Simulation summary

Formula  Symmetry  System  Method  Result
Si5C  P2/m  Ga substituting for Si (site 3 of 5), 1 in 20  DFT-LDA  mean density of states in a window of roughly ±0.4 eV centred on EF 0.165 states/eV per atom
hexagonal Sc2FeCo3  P6_3/mmc  (10-10) slab, thickness t = 12.6 Å  DFT (PBEsol)  mean density of states in a window of roughly ±0.2 eV centred on EF 1.154 states/eV per atom; spin polarization near the Fermi level -41.16 %; maximum local spin moment 2.061 μ_B
orthorhombic LiCNS  Pnma  (010) slab, thickness t = 3.6 Å  PBEsol+D3(BJ)  calculated electronic band gap 4.90 eV
Ca2CuGa3Al4  C222  Hg substituting for Ga (5-fold site), 1 in 9  DFT (PBEsol)  ΔE_sub -0.01 eV